{"compound": "C₁₃H₂₂O₃", "space_group": "P2₁, No. 4", "method": "r2SCAN+rVV10", "C 2p orbital occupancy per atom": 2.9, "mean energy of the filled carbon 2p states measured from the valence band edge [eV]": -4.27, "H 1s orbital occupancy per atom": 0.7, "mean energy of the filled hydrogen 1s states measured from the valence band edge [eV]": -4.77, "O 2p orbital occupancy per atom": 4.6, "mean energy of the filled oxygen 2p states measured from the valence band edge [eV]": -3.51}
{"compound": "Ti2Fe5SiB2", "space_group": "P4/mbm", "method": "r2SCAN", "B 2p orbital occupancy per atom": 2.7, "centroid of the occupied B 2p PDOS (E_F = 0) [eV]": -4.17}
{"compound": "Ti₅Re₄Ga", "space_group": "P4/mmm, No. 123", "method": "r2SCAN", "Ti 3d orbital occupancy per atom": 2.9, "centroid of the occupied Ti 3d PDOS (E_F = 0) [eV]": -1.87, "Re 5d orbital occupancy per atom": 6.1, "centroid of the occupied Re 5d PDOS (E_F = 0) [eV]": -2.10, "Ga 4s orbital occupancy per atom": 1.2, "centroid of the occupied Ga 4s PDOS (E_F = 0) [eV]": -6.91}
{"compound": "Cs₃Ag₃Bi₂", "space_group": "R3̄m, No. 166", "method": "r2SCAN+rVV10", "Bi 6p orbital occupancy per atom": 4.3, "mean energy of the filled bismuth 6p states measured from the valence band edge [eV]": -1.04}
{"compound": "Sc₈CoSn₂", "space_group": "Immm, No. 71", "method": "r2SCAN", "Sc 3d orbital occupancy per atom": 1.9, "centroid of the occupied Sc 3d PDOS (E_F = 0) [eV]": -1.45, "Co 3d orbital occupancy per atom": 7.9, "centroid of the occupied Co 3d PDOS (E_F = 0) [eV]": -2.27, "Sn 5s orbital occupancy per atom": 1.4, "centroid of the occupied Sn 5s PDOS (E_F = 0) [eV]": -8.10}
{"compound": "Ni₇SnP₂", "space_group": "I4/mmm, No. 139", "method": "r2SCAN", "Ni 3d orbital occupancy per atom": 8.9, "centroid of the occupied Ni 3d PDOS (E_F = 0) [eV]": -2.30, "Sn 5s orbital occupancy per atom": 1.4, "centroid of the occupied Sn 5s PDOS (E_F = 0) [eV]": -8.98, "Sn 5p orbital occupancy per atom": 3.1, "centroid of the occupied Sn 5p PDOS (E_F = 0) [eV]": -4.59}
{"compound": "LiScAs₂O₇", "space_group": "C2, No. 5", "method": "r2SCAN", "Sc 3d orbital occupancy per atom": 1.1, "mean energy of the filled scandium 3d states measured from the valence band edge [eV]": -2.67, "As 4s orbital occupancy per atom": 0.5, "mean energy of the filled arsenic 4s states measured from the valence band edge [eV]": -8.32, "As 4p orbital occupancy per atom": 1.2, "mean energy of the filled arsenic 4p states measured from the valence band edge [eV]": -4.50}
{"compound": "LuB6O9(OH)3", "space_group": "R3c", "method": "r2SCAN", "Lu 5d orbital occupancy per atom": 1.1, "mean energy of the filled lutetium 5d states measured from the valence band edge [eV]": -2.98, "Lu 4f orbital occupancy per atom": 14, "mean energy of the filled lutetium 4f states measured from the valence band edge [eV]": -1.41, "H 1s orbital occupancy per atom": 0.3, "mean energy of the filled hydrogen 1s states measured from the valence band edge [eV]": -6.05}
{"compound": "Sc₆MgMn₂", "space_group": "Immm, No. 71", "method": "r2SCAN", "Sc 3d orbital occupancy per atom": 1.9, "centroid of the occupied Sc 3d PDOS (E_F = 0) [eV]": -1.03, "Mn 3d orbital occupancy per atom": 5.7, "centroid of the occupied Mn 3d PDOS (E_F = 0) [eV]": -2.75}
{"compound": "C₄H₂N₃S₂", "space_group": "P1̄, No. 2", "method": "r2SCAN+rVV10", "C 2p orbital occupancy per atom": 2.4, "mean energy of the filled carbon 2p states measured from the valence band edge [eV]": -6.68, "H 1s orbital occupancy per atom": 0.6, "mean energy of the filled hydrogen 1s states measured from the valence band edge [eV]": -7.17, "N 2p orbital occupancy per atom": 3.3, "mean energy of the filled nitrogen 2p states measured from the valence band edge [eV]": -4.89}
{"compound": "Pd₆SnSbTe", "space_group": "I4mm, No. 107", "method": "r2SCAN", "Sb 5s orbital occupancy per atom": 1.7, "centroid of the occupied Sb 5s PDOS (E_F = 0) [eV]": -9.64, "Sb 5p orbital occupancy per atom": 3.2, "centroid of the occupied Sb 5p PDOS (E_F = 0) [eV]": -3.27, "Te 5s orbital occupancy per atom": 1.8, "centroid of the occupied Te 5s PDOS (E_F = 0) [eV]": -12.12}
{"compound": "AcAg₂InF₈", "space_group": "P2/m, No. 10", "method": "r2SCAN", "Ac 6d orbital occupancy per atom": 0.8, "mean energy of the filled actinium 6d states measured from the valence band edge [eV]": -4.54, "Ac 5f orbital occupancy per atom": 0.4, "mean energy of the filled actinium 5f states measured from the valence band edge [eV]": -4.01, "F 2p orbital occupancy per atom": 5.5, "mean energy of the filled fluorine 2p states measured from the valence band edge [eV]": -3.83}
{"compound": "K₄PbCl₆", "space_group": "R3̄c, No. 167", "method": "r2SCAN+rVV10", "K 3p orbital occupancy per atom": 6.0, "mean energy of the filled potassium 3p states measured from the valence band edge [eV]": -12.23, "Pb 6s orbital occupancy per atom": 1.9, "mean energy of the filled lead 6s states measured from the valence band edge [eV]": -5.80, "Pb 6p orbital occupancy per atom": 1.4, "Cl 3p orbital occupancy per atom": 5.7}
{"compound": "C15H13N3O2S", "space_group": "P-1", "method": "r2SCAN+rVV10", "C 2p orbital occupancy per atom": 2.8, "mean energy of the filled carbon 2p states measured from the valence band edge [eV]": -5.07, "H 1s orbital occupancy per atom": 0.7, "mean energy of the filled hydrogen 1s states measured from the valence band edge [eV]": -6.01, "O 2p orbital occupancy per atom": 4.8, "mean energy of the filled oxygen 2p states measured from the valence band edge [eV]": -4.11}
{"compound": "MoCrGa", "space_group": "I4mm", "method": "r2SCAN", "Mo 4d orbital occupancy per atom": 5.3, "centroid of the occupied Mo 4d PDOS (E_F = 0) [eV]": -2.54, "Cr 3d orbital occupancy per atom": 5.1, "centroid of the occupied Cr 3d PDOS (E_F = 0) [eV]": -2.27, "Ga 4s orbital occupancy per atom": 1.0, "centroid of the occupied Ga 4s PDOS (E_F = 0) [eV]": -7.51}
{"compound": "Sc₅As₄S", "space_group": "Immm, No. 71", "method": "r2SCAN", "Sc 3d orbital occupancy per atom": 1.8, "centroid of the occupied Sc 3d PDOS (E_F = 0) [eV]": -3.14, "As 4s orbital occupancy per atom": 1.6, "centroid of the occupied As 4s PDOS (E_F = 0) [eV]": -11.26, "As 4p orbital occupancy per atom": 4.1, "centroid of the occupied As 4p PDOS (E_F = 0) [eV]": -3.14}